nickeline (NiAs) (P63/mmc) | r2SCAN meta-GGA | D_calc: 7.87 g/cm3 | decomposition energy (negative if stable): 8 meV atom⁻¹ | cohesive energy (E_coh): 4.05 eV atom⁻¹ | DOS at the Fermi level: 0.46 per eV per atom; vs lab value: density 7.776 g/cm³ (niccolite, 298 K, X-ray diffraction)
Tc3Co (P63/mmc, #194) | OFR2 | D_calc: 11.27 g/cm3 | DOS at the Fermi level: 1.09 per eV per atom
B2CN2 (P3m1, #156) | r2SCAN meta-GGA | D_calc: 3.50 g/cm3 | decomposition energy (negative if stable): 119 meV atom⁻¹ | cohesive energy (E_coh): 6.90 eV atom⁻¹
Ta4C3As2 (P-3m1, #164) | r2SCAN meta-GGA | D_calc: 12.39 g/cm3 | decomposition energy (negative if stable): 128 meV atom⁻¹ | cohesive energy (E_coh): 7.22 eV atom⁻¹ | DOS at the Fermi level: 0.32 per eV per atom
NaCuCdSiSe4 (I-4, #82) | r2SCAN+rVV10 | D_calc: 4.65 g/cm3 | decomposition energy (negative if stable): 22 meV atom⁻¹ | cohesive energy (E_coh): 3.46 eV atom⁻¹
KAlSiTeSe3 (P1, #1) | r2SCAN+rVV10 | D_calc: 3.57 g/cm3 | decomposition energy (negative if stable): -9 meV atom⁻¹ | cohesive energy (E_coh): 3.77 eV atom⁻¹
SrIr2O6 (P-31m, #162) | r2SCAN meta-GGA | D_calc: 7.46 g/cm3 | decomposition energy (negative if stable): 13 meV atom⁻¹ | cohesive energy (E_coh): 5.08 eV atom⁻¹
Mg11BeB18O39 (P3m1, #156) | r2SCAN meta-GGA | D_calc: 2.95 g/cm3 | decomposition energy (negative if stable): 27 meV atom⁻¹ | cohesive energy (E_coh): 6.31 eV atom⁻¹
Ac2MgSiN4 (Pnma) | r2SCAN+rVV10 | D_calc: 7.91 g/cm3 | decomposition energy (negative if stable): 38 meV atom⁻¹ | cohesive energy (E_coh): 5.62 eV atom⁻¹
Zn4WN4Te (I-4, #82) | r2SCAN meta-GGA | D_calc: 7.25 g/cm3 | decomposition energy (negative if stable): 170 meV atom⁻¹ | cohesive energy (E_coh): 3.81 eV atom⁻¹
Sr3SnO (P63/mmc, #194) | r2SCAN+rVV10 | D_calc: 4.79 g/cm3 | decomposition energy (negative if stable): 35 meV atom⁻¹ | cohesive energy (E_coh): 4.12 eV atom⁻¹; vs lab value: Sr3SnO (perovskite type, Pm-3m): density 4.78 g/cm³
Cs2CaZnCl6 (Fm-3m, #225) | r2SCAN+rVV10 | D_calc: 3.53 g/cm3 | decomposition energy (negative if stable): 13 meV atom⁻¹ | cohesive energy (E_coh): 3.59 eV atom⁻¹
Cu2FeS3 (Pnma, #62) | r2SCAN meta-GGA | D_calc: 4.29 g/cm3 | decomposition energy (negative if stable): 53 meV atom⁻¹ | cohesive energy (E_coh): 3.96 eV atom⁻¹ | DOS at the Fermi level: 0.52 per eV per atom
Y2AcSeS3 (Cmcm, #63) | r2SCAN meta-GGA | D_calc: 5.39 g/cm3 | decomposition energy (negative if stable): 14 meV atom⁻¹ | cohesive energy (E_coh): 5.70 eV atom⁻¹ | DOS at the Fermi level: 0.26 per eV per atom
IrPd6Au2Zn9 (Cmmm, #65) | r2SCAN meta-GGA | D_calc: 11.74 g/cm3 | decomposition energy (negative if stable): 12 meV atom⁻¹ | cohesive energy (E_coh): 3.35 eV atom⁻¹ | DOS at the Fermi level: 0.31 per eV per atom
LiTi7V7O24(SO4) (P1) | r2SCAN+U | D_calc: 3.78 g/cm3 | decomposition energy (negative if stable): 98 meV atom⁻¹